{"compound": "wurtzite AlN", "system": "complex formed by a N monovacancy and a Sc-for-Al substitution, charge -1, spin 1, about Cs symmetry, nucleus: Al with 4 N at 1.86 to 1.93 Å, 3.05 Å from the atom with the most spin", "method": "r²SCAN on HSE06 geometries", "remark": "the isotropic part lacks core polarization", "a_iso(²⁷Al) [MHz]": -5.58, "b(²⁷Al) = (A∥ − A_iso)/2 [MHz]": 1.28}